DFT results

formula	system	functional	remark	¹⁷O C_Q [MHz]
amorphous InGaZnO4	O atom (bonded to 1 In and 2 Ga; to 1 In, 2 Ga and 1 Zn without the defect; 2.96 Å from the defect) at an O vacancy (charge 0; the missing O was bonded to 1 In, 1 Ga and 1 Zn; nearest metals Zn at 1.7 Å, Ga at 1.7 Å, In at 2.5 Å, Ga at 2.6 Å and In at 2.9 Å)	LAK on r2SCAN geometries	such values missed their lab check; a learned potential made the glass; includes a lasting rearrangement of the glass	3.66